lanthanum yttrium sulfide LaYS₃ (Pnma) by r²SCANh → magnetic moment per atom 0.00 Bohr magnetons per atom
As₄S₇ (P2₁) by r²SCAN+D4 → magnetic moment per atom 0.00 Bohr magnetons per atom
Li-Pd-Tl compound LiPd₂Tl (I4/mmm) by DFT-r2SCAN → magnetic moment per atom 0.00 Bohr magnetons per atom
CaH(NH₂) (Pmmn) by DFT-r2SCAN → magnetic moment per atom 0.00 Bohr magnetons per atom